DFT results

amorphous form of InGaZnO4, Zn atom (bonded to 4 O; 2.83 Å from the defect) at an O vacancy (charge 0; the missing O was bonded to 1 In and 3 Zn; nearest metals Zn at 1.6 Å, In at 1.7 Å, Zn at 1.8 Å, Zn at 2.8 Å and Zn at 3.3 Å) by HSE06 on r²SCAN geometries (remark: such values missed their lab check; a learned potential made the glass; includes a lasting rearrangement of the glass) => quadrupole coupling C_Q of ⁶⁷Zn -18.4 MHz